compound, symmetry, theory, mixing energy relative to SrAu3Ga2 and BaAu3Ga2 in the P6/mmm structure [meV atom⁻¹]
BaSrAu6Ga4, P6/mmm, r²SCAN, 5.565